formula & system & method & remark & distance of the departing oxygen atom from the attacked silicon atom [Å] & distance from the molecule-derived Cl to the attacked Si site [Å] & distance between the Cl of the molecule and the transferred H [Å] & distance d(O–H) between the leaving and transferred atoms [Å] \\
\hline
borophosphosilicate glass with three B and two P to 14 Si (modelled as Si28B6P4O75) & reaction Si-O + HCl → Si-Cl + H-O of one molecule with one Si-O bond, at one 1.61 Å bond picked for a low transition state, with the attacked Si bonded to 4 O, and the leaving O to 2 Si at an angle of 140° to the bond, in the product & r²SCAN+rVV10 & the glass is a bond-switching model; the attacked bond doesn't fully break & 1.76 & 2.41 & 3.64 & 1.10 \\